Simulation summary

ordered W0.5Mo0.5S2, two-dimensional structure, ε_biax = +1% in plane by PET-OMAD-S (machine-learned potential) -> lowest ω_opt(Γ) (< 0 if imaginary) 143.0 cm⁻¹